Computed values

TaNbMo<sub>2</sub>As<sub>4</sub> in Pm by GGA-PBE -> volume per atom 17.3 A^3/atom
SrZrN<sub>2</sub> in R-3m, under biaxial strain of -2.4% in the (0001) plane by BLYP -> volume per atom 14.7 A^3/atom